First-principles data

According to DFT (LDA), Ga5B3N7Sb (P3m1) has a DOS within ~0.4 eV of EF of 0.069 states/eV per atom.